With r2SCAN meta-GGA, we obtain for an O atom (bonded to 2 In and 2 Zn at 1.92 to 2.46 Å) in amorphous InGaZnO4 with a low mass density of 4.75 g cm⁻³ (defect-free, quenched sample 2) (remark: such values missed their lab check; a learned potential made the glass) a ¹⁷O NMR quadrupolar coupling parameter C_Q of 3.66 MHz and a quadrupolar asymmetry parameter ηQ of 0.31.